Computed values

compound; case; theory; remark; result
self-supported h-BN sheet one atomic layer thick; one impact of a neutral 50 eV Ar atom, incident along the normal, aimed at a point 0.1 Å from the highest B atom, on a line that passes 0.10 Å from B at the top and 1.38 Å from N at the top, slab at 0 K, at the moment of the greatest force on the projectile; RPBE on r²SCAN geometries; "not checked against measurements; one trajectory, not a mean"; potential energy U, with U = 0 for the slab at rest and the projectile infinitely far away 22.21 eV
a 6-atom Ru cluster on α-cristobalite SiO2(101) with 4.9 NH2 per nm²; unreacted with the surface; HSE06+D3(BJ)//r²SCAN+rVV10; "the same calculation in r2SCAN+rVV10 missed its lab check; an atom lies within the surface; may include a change of the surface itself; the two forms lie at unlike depths, so it's no preference of shape; the program warned about an electronic state; the flat form may be barely stable, or a saddle; the surface is metastable, as it has a lower form; the flat form isn't level"; E(heaped or upright) − E(flat-lying) -4.23 eV